DFT results

formula & space group & theory & result \\
\hline
rhombohedral Tl$_3$VF$_6$ & R$\bar{3}$m, No. 166 & r2SCAN+U shifted to the HSE06 gap & refractive index at 589 nm (across c) 1.76; refractive index at 589 nm (along c) 1.74 \\
monoclinic MgCd$_2$Br$_6$ & C2/m, No. 12 & r2SCAN+rVV10 shifted to the HSE06 gap & refractive index at 589 nm (at 38° from a) 1.96; refractive index at 589 nm (along b) 2.00; refractive index at 589 nm (at 50° from c) 2.00 \\
monoclinic Tb(OH)$_2$Br & P2$_1$/m, No. 11 & r2SCAN+rVV10 shifted to the HSE06 gap & refractive index at 589 nm (perpendicular to the bc plane) 1.89; refractive index at 589 nm (along b) 1.94; refractive index at 589 nm (along c) 1.96 \\
monoclinic Mn(HSO$_4$)$_2$·H$_2$O & P2$_1$/c, No. 14 & r2SCAN+U+rVV10 shifted to the HSE06 gap & refractive index at 589 nm (perpendicular to the ab plane) 1.58; refractive index at 589 nm (along a) 1.62; refractive index at 589 nm (along b) 1.62 \\
triclinic ZnIn$_2$Se$_3$S & P1, No. 1 & r2SCAN+rVV10 shifted to the HSE06 gap & refractive index at 589 nm (at 62° from b) 2.77; refractive index at 589 nm (at 21° from c) 2.91; refractive index at 589 nm (at 45° from b) 2.93 \\
monoclinic C$_{13}$H$_{12}$O$_2$S$_2$ & P2$_1$, No. 4 & r2SCAN+rVV10 shifted to the HSE06 gap & refractive index at 589 nm (at 47° from a) 1.90; refractive index at 589 nm (along b) 1.92; refractive index at 589 nm (at 33° from c) 2.10 \\
tetragonal Rb$_2$HfIBr$_5$ & I4mm, No. 107 & r2SCAN+rVV10 shifted to the HSE06 gap & refractive index at 589 nm (across c) 1.97; refractive index at 589 nm (along c) 2.00 \\
monoclinic C$_{13}$H$_{10}$CuN$_2$O$_4$ & P2$_1$, No. 4 & r2SCAN+rVV10 shifted to the HSE06 gap & refractive index at 589 nm (along a) 1.59; refractive index at 589 nm (along b) 1.77; refractive index at 589 nm (perpendicular to the ab plane) 1.84 \\
monoclinic NaSm$_3$Ti$_2$Sb$_2$O$_{14}$ & C2/m, No. 12 & r2SCAN shifted to the HSE06 gap & refractive index at 589 nm (along a) 2.06; refractive index at 589 nm (along b) 2.07; refractive index at 589 nm (perpendicular to the ab plane) 2.13 \\
BaLa2O4 & Pnma & r2SCAN shifted to the HSE06 gap & refractive index at 589 nm (along a) 2.02; refractive index at 589 nm (along b) 2.05; refractive index at 589 nm (along c) 2.04 \\
orthorhombic InNb$_4$Te$_8$ & Imm2, No. 44 & r2SCAN+rVV10 shifted to the HSE06 gap & refractive index at 589 nm (along a) 3.44; refractive index at 589 nm (along b) 3.39; refractive index at 589 nm (along c) 3.37 \\
rhombohedral RbTl(SeO$_4$)$_2$ & R$\bar{3}$, No. 148 & r2SCAN shifted to the HSE06 gap & refractive index at 589 nm (across c) 1.80; refractive index at 589 nm (along c) 1.83 \\
triclinic C$_{12}$H$_{12}$BiCl$_3$N$_2$ & P$\bar{1}$, No. 2 & r2SCAN shifted to the HSE06 gap + spin-orbit coupling & refractive index at 589 nm (at 37° from c) 1.77; refractive index at 589 nm (at 38° from b) 1.95; refractive index at 589 nm (at 57° from a) 1.98 \\
Fr2Cd2S3 & C2/m & r2SCAN+rVV10 shifted to the HSE06 gap & refractive index at 589 nm (nearly perpendicular to the ab plane) 2.23; refractive index at 589 nm (along b) 2.33; refractive index at 589 nm (at 8° from a) 2.33 \\
rhombohedral CuZnTi(PO$_4$)$_3$ & R3c, No. 161 & r2SCAN shifted to the HSE06 gap & refractive index at 589 nm (across c) 2.33; refractive index at 589 nm (along c) 2.37 \\
tetragonal Li$_4$NpS$_5$ & I4/m, No. 87 & r2SCAN shifted to the HSE06 gap & refractive index at 589 nm (across c) 3.51; refractive index at 589 nm (along c) 2.05 \\